Within transition-state theory on optB88-vdW//r2SCAN+rVV10, tetrakis(dimethylamido)zirconium adsorbed on bare TiN(100) (1.16 nm² cell, gas at 10 Pa) (remark: not checked against measurements) is found to have a log10 of the equilibrium fractional coverage by the intact molecule, ignoring reactions (250 °C) of 0.0. MoOF4 adsorbed on a full inhibitor layer of acetic acid (bound by AcOH → C2H3O2* + ½ H2; 7.4 per nm²), less one molecule per cell, on pristine W(110) (in-plane cell area 1.48 nm², pressure of the gas 10 Pa) was studied in transition-state theory on optB88-vdW//r2SCAN+rVV10 (remark: not checked against measurements; the inhibitors move aside, over an unknown barrier; with estimated vibrations), where its log10 of the equilibrium fractional coverage by the intact molecule, ignoring reactions (400 °C) equals -5.5. Within transition-state theory on optB88-vdW//r2SCAN+rVV10, MoOCl4 adsorbed on a full inhibitor layer of bis(dimethylamino)dimethylsilane (bound by SiMe2(NMe2)2 + H* → SiC4H12N* + C2H7N; 2.1 per nm²) on amorphous SiO2 with 4.1 OH per nm² (1.45 nm² cell, gas at 10 Pa) (remark: not checked against measurements; one patch of a glass that a learned potential made; the adsorbed precursor is ionized, so this holds only at about one per cell; the slab has a lower form; with estimated vibrations) is found to have a log10 of the equilibrium fractional coverage by the intact molecule, ignoring reactions (400 °C) of -5.6. H2O adsorbed on a full inhibitor layer of trimethoxy(propyl)silane (bound by Si(nPr)(OMe)3 + H* → SiC5H13O2* + CH4O; 2.5 per nm²) on amorphous HfO₂ surface with an OH density of 6.7 nm⁻² (in-plane cell area 1.19 nm², pressure of the gas 10 Pa) was studied in transition-state theory on HSE06-D3(BJ)//r2SCAN+rVV10 (remark: r2SCAN+rVV10 missed its lab check on layers' densities and losses; one patch of a glass that a learned potential made), where its log10 of the equilibrium fractional coverage by the intact molecule, ignoring reactions (250 °C) equals -6.8. Within transition-state theory on optB88-vdW//r2SCAN+rVV10, MoCl5 adsorbed on a full inhibitor layer of acetic acid (bound by AcOH + NH2* → C2H3O2* + NH3; 4.3 per nm²), less one molecule per cell, on a-Si₃N₄ with 4.3 NH₂/nm² and 4.3 NH/nm² (in-plane cell area 1.16 nm², pressure of the gas 10 Pa) (remark: not checked against measurements; one patch of a glass that a learned potential made; the slab has a lower form; with estimated vibrations) is found to have a log10 of the equilibrium fractional coverage by the intact molecule, ignoring reactions (400 °C) of -4.8. Butanethiol adsorbed on Si(100)-(2×1), with one NH2 and one H on each dimer, and every NH2 on the same side of the row (1.18 nm² cell, gas at 10 Pa) was studied in transition-state theory on rev-vdW-DF2//r2SCAN+rVV10 (remark: not checked against measurements), where its log10 of the equilibrium fractional coverage by the intact molecule, ignoring reactions (250 °C) equals -8.1. H2 adsorbed on a full inhibitor layer of hexamethyldisilazane (bound by SiMe3(NHSiMe3) + H* → SiC3H9* + SiC3H11N; 2.7 per nm²) on amorphous Al2O3 with 7.2 OH per nm² (1.11 nm² cell, gas at 10 Pa) was studied in transition-state theory on optB88-vdW//r2SCAN+rVV10 (remark: r2SCAN+rVV10 missed its lab check on layers' densities and losses; one patch of a glass that a learned potential made; the slab has a lower form), where its log10 of the equilibrium fractional coverage by the intact molecule, ignoring reactions (250 °C) equals -7.9. Tetrakis(dimethylamido)hafnium adsorbed on a full inhibitor layer of butyl(dimethylamino)dimethylsilane (bound by SiMe2(nBu)(NMe2) → SiC8H20N* + ½ H2; 1.3 per nm²), less one molecule per cell, on bare Cu(111) (1.48 nm² cell, gas at 10 Pa) was studied in transition-state theory on optB88-vdW//r2SCAN+rVV10 (remark: not checked against measurements; with estimated vibrations), where its log10 of the equilibrium fractional coverage by the intact molecule, ignoring reactions (250 °C) equals -5.9.